First-principles data

With HSE06 hybrid DFT, we obtain for Cu3AuSn4Sb4 [P-43m] a computed band gap E_g of 0.0 eV.